4H-SiC (No. 186), substitutional Al on the Si site paired with Si on the C site, 4H polytype, charge 0, spin 1/2, on the quasi-cubic site of C and the quasi-cubic site of Si, about C3v symmetry, nucleus: Si with 4 C at 1.90 Å, 3.2 Å from the atom with the most spin; r²SCAN on HSE06 geometries (remark: the isotropic part lacks core polarization); ²⁹Si isotropic hyperfine coupling constant: -24.2 MHz; silicon-29 dipolar hyperfine coupling constant (A∥ − A_iso)/2: -0.26 MHz